DFT results

tetragonal V5CdRb4O15Cl (P4, #75)
functional: r2SCAN
Fröhlich polaron constant α of conduction electrons: 14.1
Frohlich coupling strength for holes: 11.7
⟨ħω_LO⟩: 42 meV

monoclinic Al2CaSiO6 (Cc, #9)
functional: r2SCAN
Fröhlich polaron constant α of conduction electrons: 1.96
Eb (electron polaron): 165 meV
polaron mass for electrons: 0.65 m_0
Frohlich coupling strength for holes: 9.79
⟨ħω_LO⟩: 82 meV